Calculated properties

Zr5Rh3 (P63/mcm) / DFT-r2SCAN / mean Bader basin volume (Zr): 15.8 Å³ / mean Bader basin volume (Rh): 24.9 Å³
C<sub>10</sub>H<sub>8</sub>Cl<sub>2</sub>CoN<sub>2</sub> (P-1, no. 2) / r²SCAN+rVV10 / nearest neighbours (H–C): 1.08 Å / nearest neighbours (N–C): 1.34 Å / nearest neighbours (N–Co): 2.06 Å / nearest neighbours (Co–Cl): 2.27 Å
Ag<sub>14</sub>ZnGe (Amm2, no. 38) / DFT-r2SCAN / electrons per atom (filled shells, Ge 4p): 3.3 / band centre from the Fermi level (filled shells, Ge 4p): -3.40 eV
Pd<sub>4</sub>Pt<sub>7</sub>Cu (P-3m1, no. 164) / DFT-r2SCAN / plasma frequency: 6.55 eV / rms Fermi velocity: 3.89 ×10⁵ m/s / resistivity times mean free path: 5.60 ×10⁻¹⁶ Ω m² / lowest plasma frequency: 4.77 eV / highest plasma frequency: 7.28 eV / resistivity times mean free path along best axis: 4.46 ×10⁻¹⁶ Ω m²
La4Zn3Si5 (P-6m2) / DFT-r2SCAN / colour CIELAB (L*): 75 / colour CIELAB (a*): 1 / colour CIELAB (b*): 3 / colour CIELAB (C*): 4
Sc<sub>4</sub>NiAl<sub>12</sub> (Im-3m, no. 229) / DFT-r2SCAN (remark: metallic, and in good metals electrons carry most of the heat) / bulk over shear modulus: 1.32 / longitudinal sound speed: 7.73 km/s / transverse sound speed: 4.75 km/s / mean sound speed: 5.24 km/s / Debye temperature: 609 K / minimum lattice thermal conductivity: 1.5 W/(m K)
C7H15NaO7Te (P21) / r²SCAN+rVV10 / elastic constant (C44): 12.1 GPa / elastic constant (C55): 8.5 GPa / elastic constant (C66): 11.2 GPa / elastic constant (C15): -1.2 GPa / elastic constant (C25): 2.3 GPa / elastic constant (C35): -0.7 GPa
Cs2SnPoSe2 (C2/m) / r²SCAN+rVV10 / field gradient Vzz (Sn): -13.5 ×10²¹ V/m² / field gradient's asymmetry (Sn): 0.74 / field gradient Vzz (Po): 160 ×10²¹ V/m² / field gradient's asymmetry (Po): 0.04